Calculated properties

| crystal | space group | system | functional | remark | result |
|---|---|---|---|---|---|
| In3GaAl2P6 | Pm | neutral P vacancy (site 6 of 6), 24-atom cell | revTPSS | - | cell spin magnetic moment 0.925 Bohr magnetons; maximum local spin moment 0.086 Bohr magnetons |
| RePbF₆ | R3̄, No. 148 | neutral native Re interstitial, 32 atoms per supercell, pure elements as reference | r²SCAN | doubtful | ΔE_f 3.78 eV |